{"formula": "oxygen interstitial near the heterointerface of an amorphous Hf₀.₅Zr₀.₅O₂ film on amorphous SiO₂", "case": "1.2 Å into the amorphous Hf0.5Zr0.5O2 from interface 1, bonded to 3 Zr at charge +1, bonded to 3 Zr at charge -2", "xc": "DFT-r2SCAN", "remark": "one site in one model; a metastable level in HSE06; the glass itself may hold the carrier; includes a wider rearrangement of the stack; the defect moves or rebonds away from this site; the same calculation in HSE06 missed its lab check", "thermodynamic charge-state transition energy (-1/-2) measured from the valence band top of amorphous Hf₀.₅Zr₀.₅O₂ [eV]": 0.67}